First-principles data

| Compound | Symmetry | Case | Theory | Remark | Result |
|---|---|---|---|---|---|
| chalcopyrite CuBSe2 | #122 | interstitial Cu | DD-RSH-CAM | - | charge-state transition level (+1/-1) referenced to the VBM 2.19 eV; charge-state transition level (+1/-1) under the CBM 0.47 eV; charge-state transition level (-1/-2) referenced to the VBM 2.61 eV; charge-state transition level (-1/-2) under the CBM 0.04 eV |
| rhombohedral ordered Sn0.5Ge0.5Te | #160 | As substituting for Ge | HSE06 | further charges may be stable | charge-state transition level (+1/-1) referenced to the VBM 0.19 eV; charge-state transition level (+1/-1) under the CBM 0.10 eV |
| rhombohedral LaAlO3 | R-3c | F on O's site next to a vacancy of Al | r2SCAN | the host may rearrange around F_O–v_Al(+2); the host may rearrange around F_O–v_Al(+1); a level of F_O–v_Al may be missing | charge-state transition level (+2/+1) referenced to the VBM -0.03 eV |
| rhombohedral Al6Ge5 | #167 | N substituting for Ge, site 12c at 0 0 0.14 | HSE06 | further charges may be stable | charge-state transition level (+1/0) referenced to the VBM 0.44 eV; donor ionization energy (+1/0) 0.39 eV; acceptor ionization energy (0/-1) 0.52 eV; charge-state transition level (0/-1) under the CBM 0.30 eV; charge-state transition level (-1/-3) referenced to the VBM 0.63 eV; charge-state transition level (-1/-3) under the CBM 0.20 eV |
| orthorhombic ordered Mg0.75Hg0.25O | #65 | La substituting for Hg | r²SCAN with HSE06 band edges | further charges may be stable | charge-state transition level (+1/0) referenced to the VBM 2.14 eV |
| rhombohedral CdCN2 | #166 | Cd on the N site | r²SCAN with HSE06 band edges | further charges may be stable | charge-state transition level (-1/-2) referenced to the VBM 3.51 eV; charge-state transition level (-1/-2) under the CBM 0.12 eV; charge-state transition level (-2/-3) referenced to the VBM 3.57 eV; charge-state transition level (-2/-3) under the CBM 0.06 eV |
| cubic ordered AlSb0.75As0.25 | #215 | Al monovacancy | r²SCAN+rVV10 with HSE06 band edges | - | charge-state transition level (-1/-2) referenced to the VBM 0.82 eV; charge-state transition level (-1/-2) under the CBM 0.60 eV; charge-state transition level (-2/-3) referenced to the VBM 1.26 eV; charge-state transition level (-2/-3) under the CBM 0.15 eV |
| trigonal ScAgS2 | #164 | S monovacancy | DD-RSH-CAM | further charges may be stable | charge-state transition level (+2/0) referenced to the VBM 1.14 eV; charge-state transition level (+2/0) under the CBM 1.07 eV |